## CdLiKSe2 [P3m1]
r2SCAN+rVV10 results
density: 4.08 g/cm³
cohesive energy: 3.04 eV/atom